Calculations on Na3ScGe2Se6 (C2) with r²SCAN+rVV10 yield a net magnetic moment of 0.00 μB per atom.